YbAu2Si2, film with its surfaces parallel to the (100) planes, ≈11 Å thick, Au → Pt substitution at the outermost Au sites / PBEsol (remark: doubtful) / DOS near EF (about ±0.2 eV) 1.363 states/eV per atom
monoclinic HfTiSe2Te2 (space group Cm, monoclinic), free-standing 2D crystal, 3-layer slab / r2SCAN+D3(BJ) / DOS near EF (about ±0.2 eV) 0.208 states/eV per atom
monoclinic Ag5SnSe6 (010) surface (space group C2/m, monoclinic), 5.8-Å-thick slab / r2SCAN+SOC / DOS near EF (about ±0.2 eV) 0.533 states/eV per atom
monoclinic Ti2W (space group P21/m, monoclinic) / PBEsol / DOS near EF (about ±0.2 eV) 1.389 states/eV per atom
monoclinic Ba3Cu2Si4 (space group C2/m, monoclinic) / HSE06 / DOS near EF (about ±0.2 eV) 0.478 states/eV per atom
cubic TiIrZn2 (space group F-43m, cubic) / optPBE-vdW / DOS near EF (about ±0.2 eV) 0.779 states/eV per atom / mean Fermi velocity ⟨vF⟩ 3.134 10⁵ m/s
hexagonal Ca2Pd3Sb (10-10) surface (space group P63/mmc, hexagonal), 4.8-Å-thick slab / r2SCAN+SOC / DOS near EF (about ±0.2 eV) 0.622 states/eV per atom
HfNbTi3C5 (space group I4mm), (110) surface, 4.4 Å film / HSE06 / DOS near EF (about ±0.2 eV) 0.192 states/eV per atom